Simulation summary

At the DFT-LDA level, Ge substituting for C in Sc2C [P-3m1] (25% Ge) shows a density of states N(E) averaged over approximately E_F ± 0.4 eV of 0.974 states/eV per atom.
According to GGA-PBEsol, Zn_Al (10-fold site) in Sc-V-Al compound ScV4Al8 [I4/mmm] (1 in every 16 substituted) (remark: doubtful: it relaxed to a cell whose proportions differ from the given one's by over 8%) has a density of states N(E) averaged over approximately E_F ± 0.4 eV of 0.754 states/eV per atom.
At the GGA-PBEsol level, Pb_Al in ordered Hf0.5Ti1.5Al [P-3m1] (1 in every 12 substituted) shows a density of states N(E) averaged over approximately E_F ± 0.4 eV of 0.988 states/eV per atom.
At the HSE level, In_Sn (next to 1 Ge and 3 Sn) in Sn5Ge7 (tin germanide) [P3] (1 in every 15 substituted) shows a density of states N(E) averaged over approximately E_F ± 0.4 eV of 0.110 states/eV per atom.
According to optB88-vdW, neutral V_Nb (site 2 of 3) in SrNb7O9 (strontium niobium oxide) [P4/mmm] (supercell size: 34 atoms) has a density of states N(E) averaged over approximately E_F ± 0.4 eV of 0.250 states/eV per atom.
According to GGA-PBEsol, neutral V_Zn (site 1 of 2) in ordered Hf0.5Ti0.5IrCoZn [P-4m2] (supercell size: 32 atoms) (remark: doubtful: the average over energy may be far from the value at the Fermi level itself, and can even change the other way) has a density of states N(E) averaged over approximately E_F ± 0.4 eV of 0.475 states/eV per atom.
According to r²SCAN, As_Ti in TiSi2 (titanium disilicide) [P3_212] (1 in every 9 substituted) has a density of states N(E) averaged over approximately E_F ± 0.4 eV of 0.386 states/eV per atom.
According to HISS, neutral Cu_Co (next to 2 Ag, 4 Co and 6 Cu) in Co-Ag-Cu compound Co3Ag2Cu3 [Cm] (supercell size: 24 atoms) has a density of states N(E) averaged over approximately E_F ± 0.4 eV of 0.226 states/eV per atom, a spin polarisation in the vicinity of the Fermi level of -12.41 %, a total spin moment per cell of 15.38 μ_B and a maximum local spin moment of 2.004 μ_B.
According to r2SCAN+SOC, Sn_Ti (14-fold site) in omega-phase titanium (1 in every 36 substituted) (remark: doubtful: the average over energy may be far from the value at the Fermi level itself, and can even change the other way) has a density of states N(E) averaged over approximately E_F ± 0.4 eV of 1.021 states/eV per atom.
According to HISS, HfVZrCrN4 [Pmm2] has a density of states N(E) averaged over approximately E_F ± 0.4 eV of 0.088 states/eV per atom, a spin polarisation in the vicinity of the Fermi level of -82.10 %, a highest zone-center phonon frequency of the computed cell of 642.4 1/cm and a maximum local spin moment of 2.542 μ_B.
According to HSE, the Rh-Co compound RhCo2 [Fd-3m] has a density of states N(E) averaged over approximately E_F ± 0.4 eV of 0.404 states/eV per atom, a spin polarisation in the vicinity of the Fermi level of -48.17 % and a maximum local spin moment of 2.217 μ_B.
At the HSE level, Ca3Pd9B2Ge [P-3m1] shows a density of states N(E) averaged over approximately E_F ± 0.4 eV of 0.279 states/eV per atom.
At the r2SCAN+SOC level, neutral V_Se (next to 5 Ca and 1 Sc) in CaScSe2 (calcium scandium selenide) [P4/nmm] (supercell size: 32 atoms) shows a density of states N(E) averaged over approximately E_F ± 0.4 eV of 0.411 states/eV per atom.
According to SCAN+rVV10, Hf4Ti2SiGe3 [Amm2] has a density of states N(E) averaged over approximately E_F ± 0.4 eV of 0.739 states/eV per atom and a mixing energy relative to Hf2TiSi2 and Hf2TiGe2 in the P4/mbm structure of 1.197 meV/atom.
At the GGA-PBEsol level, In substituting for Sn (site 1 of 3) in CaNb6Sn6 [P6/mmm] (1 in 12) shows a density of states N(E) averaged over approximately E_F ± 0.4 eV of 0.602 states/eV per atom.
At the HSE level, the Sc-Co-Al compound ScCo4Al8 [I4/mmm] shows a density of states N(E) averaged over approximately E_F ± 0.4 eV of 0.383 states/eV per atom.
At the HSE level, neutral Ag_Pd in Pd-Ag compound PdAg3 [Pmmn] (supercell size: 32 atoms) shows a density of states N(E) averaged over approximately E_F ± 0.4 eV of 0.222 states/eV per atom.
At the optB88-vdW level, Hf_In in fluorite-type AuIn2 (12.5% Hf-doped) shows a density of states N(E) averaged over approximately E_F ± 0.4 eV of 0.422 states/eV per atom.
At the rMS-RPBEl level, Ba3ScTi2O9 (barium scandium titanium oxide) [P-3m1] shows a density of states N(E) averaged over approximately E_F ± 0.4 eV of 0.554 states/eV per atom and a maximum local spin moment of 0.000 μ_B.
At the DFT-LDA level, TaW4Si10 (tantalum tungsten silicide) [I4/mmm] shows a density of states N(E) averaged over approximately E_F ± 0.4 eV of 0.175 states/eV per atom.
According to DFT-LDA, Mn2FeB2 (manganese iron boride) [P4/mbm] has a density of states N(E) averaged over approximately E_F ± 0.4 eV of 0.703 states/eV per atom, a spin polarisation in the vicinity of the Fermi level of 22.43 % and a maximum local spin moment of 2.066 μ_B.
According to HSE, neutral V_Au in Ag-Au-Sn compound AgAuSn [F-43m] (supercell size: 24 atoms) has a density of states N(E) averaged over approximately E_F ± 0.4 eV of 0.335 states/eV per atom.
According to r²SCAN, neutral V_Cu (next to 10 Zn) in Mg-Cu-Zn compound MgCu3Zn9 [P-1] (supercell size: 26 atoms) has a density of states N(E) averaged over approximately E_F ± 0.4 eV of 0.248 states/eV per atom.
At the HISS level, AuCu2GaTe4 (gold copper gallium telluride) [Amm2] shows a density of states N(E) averaged over approximately E_F ± 0.4 eV of 0.328 states/eV per atom.